DFT results

formula	system	theory	remark	energy relative to AbA BaB stacking [meV per unit cell]
bilayer of H-MoSTe (Te-Mo-S from the bottom) on H-MoSTe (S-Mo-Te from the bottom) in AbA CbC stacking	sites lettered from the bottom, anions in capitals	HSE06-D3(BJ) on r²SCAN+rVV10 geometries	not checked against measurements; sensitive to the layer spacing, which this method didn't relax	85.19